Calculated properties

CoPdP (space group P4/nmm), (100) surface, 5.3 Å film; r²SCAN; E_vac − E_F 4.9 eV
trigonal Fe7Ni2(0001) (space group P-3m1, no. 164), 14.6 Å film; r²SCAN; E_vac − E_F 3.7 eV